{"formula": "Ag4SiCO6", "sg": "Pm", "xc": "SevenNet-0 (machine-learned potential)", "remark": "doubtful: the cell and its end members may not have kept one structure", "mixing energy relative to Ag2CO3 and Ag2SiO3 in the P21/m structure [meV/atom]": 8.119}